T′-La438 (at 8 GPa) was studied in WC, where its density of states within about 0.4 eV of the Fermi level equals 0.404 states/eV per atom.